Simulation summary

With HSE, we obtain for a C atom (bonded to 4 Si at 1.83 to 2.18 Å; 3.1 Å from the defect's centre; 1.3 Å into the 4H-SiC from the interface at the Si face (0001) of 4H-SiC) at a C vacancy (charge -2; 3.8 Å into the 4H-SiC from the interface at the Si face (0001) of 4H-SiC) in a stack of SiO2/4H-SiC (polar faces) (remark: one small model of the interface) a ground-state C partial charge from intrinsic atomic orbitals of -1.07 e.